According to HSE06-D3(BJ)//r2SCAN+rVV10, the reaction O-[C8H11O2Si]* + HfCp(NMe2)3 → O-Hf(C5H5)(NMe2)2* + [C8H11O2Si]NMe2 (HfCp(NMe2)3 = (cyclopentadienyl)tris(dimethylamido)hafnium) at a full inhibitor layer of trimethoxy(phenyl)silane (bound by SiPh(OMe)3 + H* → SiC8H11O2* + CH4O; 2.1 per nm²), less one molecule per cell, on a-SiO₂ slab with 4.1 surface OH per nm² (cell footprint 1.45 nm²) (remark: not checked against measurements; an unconfirmed saddle; one patch of a glass that a learned potential made; the reference layer relaxed to a lower form; the slab has a lower form) has an apparent activation energy relative to the separated reactants of 0.83 eV and an activation energy E_a referenced to the adsorbed state of 2.04 eV.